Computed values

r2SCAN+rVV10//rev-vdW-DF2 gives an adlayer of atomic C on Rh(211) (1.07 nm² cell) (remark: the slab's lower magnetic state isn't used) a mean formation energy per adsorbate (0.9 per nm², against CH4(g) and H2(g)) of 0.93 eV and a mean formation energy per adsorbate (3.7 per nm², against CH4(g) and H2(g)) of 1.19 eV.
RPBE//r2SCAN+rVV10 gives the etch step O3(g) → O (on 3 Mo) + O2 (near the surface, with no covalent bond to it) (O3 breaking its O-O bond) on monolayer MoS2, with one top S in 16 missing (1.40 nm² cell) (remark: not checked against measurements) a reaction energy (from the separated reactants to the product) of -4.94 eV.